Formula & System & Theory & Remark & Thermochemical threshold energy at 0 K [eV] \\
\hline
gas-phase dissociative ionization e⁻ + MoCpH2 → MoCpH⁺ + H + 2 e⁻ & - & CCSD(T)//ωB97X-D3(BJ) & not checked against measurements & 9.15 \\
gas-phase DEA reaction SiH2BrI + e⁻ → SiH2Br⁻ + I & - & B2GP-PLYP-D3(BJ)//ωB97X-D3(BJ) & not checked against measurements & 1.21 \\
gas-phase dissociative ionization e⁻ + Mg(EtCp) → Mg⁺ + EtCp + 2 e⁻ & - & r2SCAN-D4//ωB97X-D3(BJ) & not checked against measurements & 9.38 \\
the gas-phase dissociative ionization e⁻ + Te(OH)(OEt) → Te(OH)⁺ + OEt + 2 e⁻ & - & B2GP-PLYP-D3(BJ)//ωB97X-D3(BJ) & not checked against measurements; a structure keeps a stray imaginary mode & 10.91 \\
gas-phase dissociative ionization e⁻ + Mo(NtBu)2Br2 → Mo(NtBu)Br2 + NtBu⁺ (rearranged) + 2 e⁻ & - & PBE0-D3(BJ)//ωB97X-D3(BJ) & not checked against measurements; the double hybrid and the other functionals disagree & 10.22 \\
gas-phase dissociative ionization e⁻ + GaMe(O2CH) → Ga(O2CH)⁺ + CH3 + 2 e⁻ & - & PBE0-D3(BJ)//ωB97X-D3(BJ) & not checked against measurements & 10.31 \\
electron-impact ion-pair formation of Pt⁺ and I⁻ from gas-phase PtI & - & PBE0-D3(BJ)//ωB97X-D3(BJ) & not checked against measurements & 8.60 \\
reaction PF5(g) + e⁻ → PF4⁺(g) + F(g) + 2e⁻ & - & r2SCAN-D4//ωB97X-D3(BJ) & not checked against measurements & 13.16 \\
H⁻ formation from gas-phase MgH by electron attachment with loss of atomic Mg & - & ωB97M-V//ωB97X-D3(BJ) & not checked against measurements & 0.39 \\
H⁻ formation from gas-phase CH by electron attachment with loss of atomic C & - & r2SCAN-D4//ωB97X-D3(BJ) & not checked against measurements & 2.66 \\
dissociative electron ionisation of an isolated NF2Br molecule giving neutral NF2, Br⁺ and 2 outgoing electrons & - & ωB97M-V//ωB97X-D3(BJ) & not checked against measurements & 12.65 \\
gas-phase DEA reaction W(O)H + e⁻ → WO⁻ + H & - & PBE0-D3(BJ)//ωB97X-D3(BJ) & not checked against measurements & 1.81 \\
electron-induced heterolysis BCl2(NSi2H6) → BCl2⁺ + NSi2H6⁻ in the gas phase & - & ωB97M-V//ωB97X-D3(BJ) & not checked against measurements & 10.14 \\
ionizing electron–SiCl3(NH2) collision producing SiCl3 + NH2⁺ + 2e in the gas phase & - & B2GP-PLYP-D3(BJ)//ωB97X-D3(BJ) & not checked against measurements & 15.70 \\
dissociative attachment of an electron to an isolated Mg(OH) molecule yielding OH⁻ and atomic Mg & - & ωB97M-V//ωB97X-D3(BJ) & not checked against measurements & 1.14 \\
the gas-phase dissociative electron attachment e⁻ + AsMe2(iPr) → AsMe2 + iPr⁻ & - & r2SCAN-D4//ωB97X-D3(BJ) & not checked against measurements & 2.68 \\
gas-phase dissociative electron attachment e⁻ + nPrOH → nPr⁻ + OH & parent molecule: 1-propanol & B2GP-PLYP-D3(BJ)//ωB97X-D3(BJ) & not checked against measurements & 4.02 \\
the gas-phase dissociative electron attachment e⁻ + TaO(OH)3 → Ta(OH)3⁻ + O & - & ωB97M-V//ωB97X-D3(BJ) & not checked against measurements & 8.02 \\
dissociative electron ionisation of an isolated TiCl3Br molecule giving neutral TiCl2Br, Cl⁺ and 2 outgoing electrons & - & ωB97M-V//ωB97X-D3(BJ) & not checked against measurements & 16.59 \\
gas-phase ion-pair dissociation e⁻ + CuHF → CuF⁺ + H⁻ + e⁻ & - & r2SCAN-D4//ωB97X-D3(BJ) & not checked against measurements & 11.72 \\
gas-phase ion-pair formation e⁻ + SiCl(OEt) → Si(OEt)⁺ + Cl⁻ + e⁻ & - & r2SCAN-D4//ωB97X-D3(BJ) & not checked against measurements & 7.30 \\
reaction IrH2Cl2(g) + e⁻ → IrHCl2⁺(g) + H(g) + 2e⁻ & - & B2GP-PLYP-D3(BJ)//ωB97X-D3(BJ) & not checked against measurements & 12.33 \\
ionizing electron–MgI(OH) collision producing MgI + OH⁺ + 2e in the gas phase & - & PBE0-D3(BJ)//ωB97X-D3(BJ) & not checked against measurements & 17.30 \\
the gas-phase dissociative ionization e⁻ + MnO2Cl → MnOCl⁺ (rearranged) + O + 2 e⁻ & - & B2GP-PLYP-D3(BJ)//ωB97X-D3(BJ) & not checked against measurements; a ground state's spin is unsure; spin-contaminated & 13.87 \\